With r²SCAN+rVV10, we obtain for a free-standing (001) slab of antipolar orthorhombic (Pbca) ZrO2 with 6 cation layers (indexed on a 10.1 × 5.3 × 5.1 Å cell, bare, doped with 2 N for O and 1 O vacancy per 53 Å² cell, dopants in the middle layers) (remark: not checked against measurements; the doped film is only metastable) a mean cation CN of N of 4, an average N bond length of 2.155 Å, an average Bader charge of N of -1.68 e, a minimum N–N separation of 4.79 Å, a minimum N–oxygen vacancy separation of 4.04 Å and a bond-vector change averaged over bonds far from the dopants of 0.15 Å.